crystal  symmetry  method  result
Ir2NbHfLa  I-4m2, #119  r²SCAN  Fermi-level density of states 0.53 per eV per atom
C18H10Cl2N2O2  P-1, #2  r2SCAN+rVV10  me* (30° from [101]) 2.6 m0; me* (32° from [10−1]) 5.3 m0; me* at 8° from the (010) plane normal 14 m0
GaCsO2  Pbca, #61  r²SCAN  Cs 5p electron count per atom (filled states) 5.9; mean energy of the filled cesium 5p states measured from the valence band edge -6.92 eV; Ga 4s electron count per atom (filled states) 0.5; mean energy of the filled gallium 4s states measured from the valence band edge -5.28 eV; Ga 4p electron count per atom (filled states) 0.9; mean energy of the filled gallium 4p states measured from the valence band edge -3.14 eV
Rh3PtGa  C2/c  r²SCAN  interband part of Im ε(ω) at a photon energy of 0.5 eV 138; interband part of Im ε(ω) at a photon energy of 0.75 eV 106; interband part of Im ε(ω) at a photon energy of 1 eV 78; interband part of Im ε(ω) at a photon energy of 1.25 eV 69; interband part of Im ε(ω) at a photon energy of 1.5 eV 51; interband part of Im ε(ω) at a photon energy of 2 eV 31
Ti3Co2Si3  Cmcm  r²SCAN  formation enthalpy -0.7 eV per atom
Sr2CmO4  Pbam, #55  r2SCAN shifted to the HSE06 gap  computed absorption threshold measured from the band-gap energy 0.14 eV; photon energy hν at the 10 per micron onset of direct absorption 2.09 eV; absorption coefficient at 589 nm from direct transitions 10 per μm; photovoltaic efficiency limit of a 0.5 μm film from direct optical transitions 21.3 %
LaZrNi4Ga2  P-6m2  r²SCAN  bulk elastic modulus 116 GPa
Ga4Zr8CN3  P-3m1, #164  r²SCAN  C 2p electron count per atom (filled states) 3.2; mean energy of the filled carbon 2p states measured from the Fermi level -3.18 eV; N 2p electron count per atom (filled states) 4.0; mean energy of the filled nitrogen 2p states measured from the Fermi level -5.33 eV